r²SCAN on HSE06 geometries gives a chlorine atom occupying an oxygen lattice site in C-type yttrium oxide (charge -1, spin 1, about C1 symmetry, nucleus: Y with 6 O at 2.27 to 2.33 Å, 3.62 Å from the atom with the most spin) a net spin within the atom's Voronoi cell of 0.112 electrons. PBEsol on HSE06 geometries gives a cadmium atom occupying a silicon lattice site in 4H-silicon carbide in P63mc (4H polytype, charge +1, spin 3/2, on the hexagonal site of Si, about C3v symmetry, nucleus: Si with 4 C at 1.86 to 1.88 Å, 1.86 Å from the atom with the most spin, mean of 3 alike, the higher in isotropic coupling's size of 2 such) a net spin within the atom's Voronoi cell of 0.012 electrons. r²SCAN on HSE06 geometries gives the aluminum-sodium pair (Al_Si–Na_i) in α-quartz silica in P3221 (charge -1, spin 1/2, about C1 symmetry, nucleus: Si with 4 O at 1.65 to 1.78 Å, with the most spin) (remark: this charge is never the stable one) a net spin within the atom's Voronoi cell of 0.544 electrons. HSE predicts that a technetium atom occupying an aluminum lattice site in w-aluminum nitride (charge +2, spin 1, about C3v symmetry, nucleus: Tc with 4 N at 1.89 to 1.94 Å, part of the defect and with the most spin) has a net spin within the atom's Voronoi cell of 1.476 electrons, a s contribution to the site's PAW-sphere spin magnetisation of 0.007 electrons, a net p-electron spin within the atom's projector augmented-wave sphere of -0.005 electrons, a d-projected spin magnetization within the atom's PAW sphere of 1.410 electrons and a f-projected spin magnetization within the atom's PAW sphere of -0.001 electrons.